{"formula": "monoclinic AgAl5", "sg": "C2/m", "case": "fixed NiAl5 cell", "xc": "DFT (r2SCAN)", "λ": 0.351, "electron mean free path (EMFP) at 300 K [nm]": 17.77}
{"formula": "tetragonal Ga2AlNP2", "sg": "I-4m2", "case": "under uniaxial strain of +1.5% in the [001] direction", "xc": "DFT (r2SCAN)", "E_strain [meV/atom]": 1.373, "applied uniaxial stress (σ > 0 for tension) [GPa]": 1.826}
{"formula": "InGaAl4N4P2", "sg": "Cm", "xc": "DFT (PBEsol)", "V/N [Å³/atom]": 14.4}
{"formula": "monoclinic NiW3B4", "sg": "Cm", "case": "[100], [010] shear strain component = +1.8%", "xc": "DFT (r2SCAN)", "lowest optical phonon frequency at Γ (imaginary shown as negative) [cm^-1]": 93.07}
{"formula": "monoclinic Ca5As7P", "sg": "Cm", "xc": "DSH", "computed energy band gap [eV]": 1.52}
{"formula": "monoclinic LaHS2", "sg": "P21/m", "case": "under uniaxial strain of -2% in the [100] direction", "xc": "HISS", "computed energy band gap [eV]": 3.71}
{"formula": "trigonal CsGeSb", "sg": "P3m1", "xc": "MACE-MPA-0 (machine-learned potential)", "lowest optical phonon frequency at Γ (imaginary shown as negative) [cm^-1]": 64.66}
{"formula": "monoclinic Au3Ag2", "sg": "C2/m", "case": "-1.2% (001) biaxial strain", "xc": "DFT (PBEsol)", "lowest optical phonon frequency at Γ (imaginary shown as negative) [cm^-1]": 60.77}
{"formula": "tetragonal Sr4SnTe5", "sg": "I4/mmm", "case": "under uniaxial strain of -1.5% in the [001] direction", "xc": "GW (G0W0 from PBE)", "computed lowest direct bandgap [eV]": 1.230}
{"formula": "tetragonal CoRuAg", "sg": "I4mm", "xc": "DFT (r2SCAN)", "density of states N(E) averaged over approximately E_F ± 0.2 eV [states/eV per atom]": 0.950, "average Fermi velocity [10⁵ m/s]": 3.551, "spin polarization around the Fermi energy [%]": 9.07, "maximum local spin moment [Bohr magnetons]": 1.830}
{"formula": "rhombohedral PbGe8C", "sg": "R3m", "xc": "DFT (PBEsol)", "computed energy band gap [eV]": 0.00}
{"formula": "Ag8SF6", "sg": "R-3", "xc": "hybrid DFT (HSE06)", "lowest optical phonon frequency at Γ (imaginary shown as negative) [cm^-1]": 29.33}
{"formula": "trigonal CaLaCu2As2", "sg": "P-3m1", "case": "fixed CaLaPd2As2 cell", "xc": "DFT (r2SCAN)", "density of states N(E) averaged over approximately E_F ± 0.2 eV [states/eV per atom]": 0.315}
{"formula": "GaPbIO6", "sg": "P312", "case": "+1% biaxial strain in the (0001) plane", "xc": "DFT-LDA", "computed energy band gap [eV]": 1.60}
{"formula": "Nb5Mn", "sg": "Cmmm", "xc": "hybrid DFT (HSE06)", "computed energy band gap [eV]": 0.00}
{"formula": "Ga2B2As3Sb", "sg": "Cm", "xc": "DFT (PBEsol)", "V/N [Å³/atom]": 18.9}